First-principles data

Calculations on a surface Ti atom (bonded to H and 7 Si, and to C of the adsorbate; level with the adsorbate-free surface's top heavy atom) beside intact adsorbed SiMe3(NHSiMe3) on clean C54-TiSi2(001) (surface coverage 0.64 nm⁻²) with r²SCAN on r²SCAN+rVV10 geometries (remark: the thin slab distorts; the surface is metastable, as it has a lower form; a bond of the surface opens) yield an initial-state Bader charge of Ti (no core hole) of 1.26 e and a Bader atomic charge q(Ti) in the core-hole final state, hole charge counted of 0.85 e.
With r²SCAN+rVV10, we obtain for thiophene adsorbed on Si0.5Ge0.5(100)-(2×1), with one H on each dimer atom (coverage 0.82 per nm², intact) (remark: not checked against measurements; one random arrangement of the alloy) an E_slab+ads − E_slab − E_ads,free of -0.31 eV.
With r²SCAN-D4//ωB97X-D3(BJ), we obtain for the gas-phase dissociative electron attachment e⁻ + AsH2Me → AsHMe⁻ + H (remark: not checked against measurements) a minimum energy thermochemically required for the reaction at 0 K of 2.18 eV.
With transition-state theory on optB88-vdW//r²SCAN+rVV10, we obtain for the reaction O-[C2H6ClSi]* + HfCl4 → O-HfCl3* + [C2H6ClSi]Cl at a full inhibitor layer of dichlorodimethylsilane (bound by SiMe2Cl2 + H* → SiC2H6Cl* + HCl; 2.8 per nm²) on a-SiO2 (4.1 OH/nm²) (1.45 nm² surface unit cell, gas-phase pressure of 10 Pa) (remark: not checked against measurements; one patch of a glass that a learned potential made; the slab has a lower form; with estimated vibrations) a lg(r_net / s⁻¹) per site, competing pathways excluded, T = 150 °C of -16.1, a lg(r_net / s⁻¹) per site, competing pathways excluded, T = 250 °C of -13.2 and a lg(r_net / s⁻¹) per site, competing pathways excluded, T = 350 °C of -11.2.